Formula; System; Method; Remark; Result
CC(O)CC(CF3)O* → CC(O)CC(CF2)O* + F* on the Al-terminated θ-CuAl2(001) surface; -; optB88-vdW//rev-vdW-DF2; "the same calculation in rev-vdW-DF2 missed its lab check; the surface itself rearranges"; energy barrier for the surface reaction from the adsorbed initial state 0.20 eV
reaction CH3CNC(CH3)NC(CH2)CH2(a) → CH2C(CH2)NC(CH3)NCCH2(a) + H(a) on δ-Ni2Si(100), Ni termination, b < a < c axis convention; -; optB88-vdW//rev-vdW-DF2; the same calculation in rev-vdW-DF2 missed its lab check; energy barrier for the surface reaction from the adsorbed initial state 0.79 eV
the reaction CH2CHCHCO* → CHCHCHCO* + H* on Rh(211); -; optB88-vdW//rev-vdW-DF2; the same calculation in rev-vdW-DF2 missed its lab check; "energy barrier for the surface reaction from the adsorbed initial state 0.71 eV; energy of the activated complex relative to the reactant in the gas phase -2.35 eV"
the reaction SiClF2* → SiF2* + Cl* on Si-terminated tetragonal MoSi2(112); -; rev-vdW-DF2; "this method missed its lab check; the saddle has no imaginary mode on a rigid slab"; energy barrier for the surface reaction from the adsorbed initial state 0.22 eV
surface reaction NH2N_ads → NH2_ads + N_ads on single-crystal Ir(111); -; r²SCAN+rVV10//rev-vdW-DF2; the same calculation in rev-vdW-DF2 missed its lab check; energy barrier for the surface reaction from the adsorbed initial state 0.62 eV
dissociation of adsorbed AlH3Cl into AlH2Cl* and H* on Al-terminated Al3Ta(110); -; optB88-vdW//rev-vdW-DF2; the same calculation in rev-vdW-DF2 missed its lab check; energy barrier for the surface reaction from the adsorbed initial state 0.19 eV
the reaction Si2* → 2 Si* on Al-terminated RuAl(100); -; RPBE//rev-vdW-DF2; -; energy barrier for the surface reaction from the adsorbed initial state 0.87 eV
HCl(ads) → Cl(ads) + H(ads) on Mo(110) at 8.0 nm⁻² N precoverage; supercell area of 1.12 nm²; r²SCAN+rVV10//rev-vdW-DF2; "the same calculation in rev-vdW-DF2 missed its lab check on clean surfaces' barriers; an adsorbed state may be short-lived"; energy barrier for the surface reaction from the adsorbed initial state 0.54 eV
surface reaction CH3CH(C)NCHCNCCH2_ads → CH3CH(C)NCHCNCCH_ads + H_ads on single-crystal Ni(111); -; optB88-vdW//rev-vdW-DF2; "the same calculation in rev-vdW-DF2 missed its lab check; close to its periodic image, so may depend on the cell's size"; energy barrier for the surface reaction from the adsorbed initial state 0.66 eV
dissociation step *CNH2 → *NH2 + *C on the Al-terminated (110) facet of Al3Ti; -; RPBE//rev-vdW-DF2; -; energy barrier for the surface reaction from the adsorbed initial state 0.87 eV
reaction RuO(Cp)* → Ru(Cp)* + O* on Ru(10-11); -; optB88-vdW//rev-vdW-DF2; the same calculation in rev-vdW-DF2 missed its lab check; energy barrier for the surface reaction from the adsorbed initial state 0.15 eV
bond scission in CH3Br* yielding CH3* + Br* on Si-terminated TiSi(210) (axes chosen so that b < c < a); -; rev-vdW-DF2; this method missed its lab check; "energy barrier for the surface reaction from the adsorbed initial state 0.75 eV; energy of the activated complex relative to the reactant in the gas phase -0.05 eV"
surface reaction chain-C6(ads) → CCCC(ads) + C2(ads) on the Si-terminated (10-12) surface of NbSi2; chain-C6: a chain of bare carbon atoms; optB88-vdW//rev-vdW-DF2; the same calculation in rev-vdW-DF2 missed its lab check; energy barrier for the surface reaction from the adsorbed initial state 0.97 eV
reaction TaH2(Cp)* → TaH2* + (Cp)* on N-terminated ε-TaN(10-11); -; RPBE//rev-vdW-DF2; "a much lower path may exist; DFT didn't follow the whole path"; energy barrier for the surface reaction from the adsorbed initial state 1.96 eV
the reaction HCN* → CH* + N* on Al/Ir-terminated IrAl(110); -; RPBE//rev-vdW-DF2; -; "energy barrier for the surface reaction from the adsorbed initial state 1.41 eV; energy of the activated complex relative to the reactant in the gas phase 0.91 eV"
reaction WCp2* → W(Cp)* + (Cp)* on W(110); -; RPBE//rev-vdW-DF2; -; energy barrier for the surface reaction from the adsorbed initial state 0.68 eV
the reaction Mo(NH3)Cl5* → Mo(NH3)Cl4* + Cl* on Mo/N-terminated β-Mo2N(001); -; optB88-vdW//rev-vdW-DF2; "the same calculation in rev-vdW-DF2 missed its lab check; further bonds break past the saddle"; energy barrier for the surface reaction from the adsorbed initial state 0.68 eV
reaction AlH(CH3)2F(a) → AlH(CH3)2(a) + F(a) on Al-terminated γ-TiAl(110); -; RPBE//rev-vdW-DF2; -; energy barrier for the surface reaction from the adsorbed initial state 0.70 eV
reaction Ti(N(CH3)2)(NH2)(Cp)* → Ti(N(CH3)2)Cp(NH)* + H* on N/Ti-terminated TiN(100); -; r²SCAN+rVV10//rev-vdW-DF2; the same calculation in rev-vdW-DF2 missed its lab check; energy barrier for the surface reaction from the adsorbed initial state 0.97 eV
reaction chain-C6* → CCCC* + C2* on Si-terminated MnP-type RhSi(011) (axes b < a < c); chain-C6: a chain of bare carbon atoms; rev-vdW-DF2; this method missed its lab check; energy barrier for the surface reaction from the adsorbed initial state 1.71 eV
reaction Ti(CH3CH(CH3)O)4* → Ti(CH3CH(CH3)O)3* + CH3CH(CH3)O* on Si-terminated C49-TiSi2(021) (axes a < c < b); -; rev-vdW-DF2; this method missed its lab check; "energy barrier for the surface reaction from the adsorbed initial state 0.31 eV; energy of the activated complex relative to the reactant in the gas phase -1.53 eV"
reaction EtCpH* → (EtCp)* + H* on Ni/Si-terminated NiSi(111); EtCpH: 1-ethylcyclopentadiene; optB88-vdW//rev-vdW-DF2; the same calculation in rev-vdW-DF2 missed its lab check; "energy barrier for the surface reaction from the adsorbed initial state 0.69 eV; energy of the activated complex relative to the reactant in the gas phase -1.33 eV"
CuCl* + * → Cu* + Cl* on Cu(111), with * a surface site; -; r²SCAN+rVV10//rev-vdW-DF2; "the same calculation in rev-vdW-DF2 missed its lab check; it probably has a faster way to split"; "energy barrier for the surface reaction from the adsorbed initial state 0.19 eV; energy of the activated complex relative to the reactant in the gas phase -2.75 eV"
the reaction (Cp)* → cyclo[CCHCHCHCH]* + H* on Al/Ni-terminated NiAl(110) precovered with 12.8 Al per nm²; 0.94 nm² cell; RPBE//rev-vdW-DF2; the surface itself rearranges; energy barrier for the surface reaction from the adsorbed initial state 1.93 eV
the reaction Al(C2H5)3Br* → Al(C2H5)2Br* + C2H5* on Al/Sc-terminated Al3Sc(111); -; RPBE//rev-vdW-DF2; DFT didn't follow the whole path; energy barrier for the surface reaction from the adsorbed initial state 0.44 eV
the reaction CoCl2* → CoCl* + Cl* on Co/Si-terminated CoSi(100); -; RPBE//rev-vdW-DF2; -; "energy barrier for the surface reaction from the adsorbed initial state 0.50 eV; energy of the activated complex relative to the reactant in the gas phase -2.11 eV"
loss of one H atom from adsorbed CHNH to the surface, forming CNH* and H*, on Si-terminated WSi2(112) in the tetragonal phase; -; r²SCAN+rVV10//rev-vdW-DF2; "the same calculation in rev-vdW-DF2 missed its lab check; the surface itself rearranges; the barrier may be too low, as DFT didn't follow the whole path"; energy barrier for the surface reaction from the adsorbed initial state 1.20 eV
reaction HI* → H* + I* on Si-terminated HfSi(210) (axes b < c < a); -; r²SCAN+rVV10//rev-vdW-DF2; "the same calculation in rev-vdW-DF2 missed its lab check; the saddle is mainly another motion than the bond's breaking"; "energy barrier for the surface reaction from the adsorbed initial state 0.12 eV; energy of the activated complex relative to the reactant in the gas phase -0.66 eV"
the reaction Mo(CH3NCH2)(N(CH3)2)3* → Mo(N(CH3)2)3* + CH3NCH2* on Si-terminated Mo3Si(110); -; r²SCAN+rVV10//rev-vdW-DF2; the same calculation in rev-vdW-DF2 missed its lab check; energy barrier for the surface reaction from the adsorbed initial state 0.32 eV
SiN(CH3)2_ad → N(CH3)2_ad + Si_ad on Si-terminated NiSi2 (111); -; optB88-vdW//rev-vdW-DF2; the same calculation in rev-vdW-DF2 missed its lab check; energy barrier for the surface reaction from the adsorbed initial state 0.57 eV
dissociation of adsorbed COOH into CO2* and H* on Si-terminated CoSi2(111); -; r²SCAN+rVV10//rev-vdW-DF2; the same calculation in rev-vdW-DF2 missed its lab check; energy barrier for the surface reaction from the adsorbed initial state 1.13 eV
dissociation of adsorbed HCHO into adsorbed HCO and an adsorbed H atom on Si-terminated IrSi(011) (axes b < a < c); -; RPBE//rev-vdW-DF2; -; "energy barrier for the surface reaction from the adsorbed initial state 0.71 eV; energy of the activated complex relative to the reactant in the gas phase -0.47 eV"